{"formula": "AuBS2", "sg": "I-42d", "xc": "PBE", "formation energy per atom [eV atom⁻¹]": -0.1}
{"formula": "Pt2Pd2GeSi3", "sg": "Pm", "case": "-1.2% uniaxial strain along [100]", "xc": "PBEsol", "computed band gap [eV]": 0.0}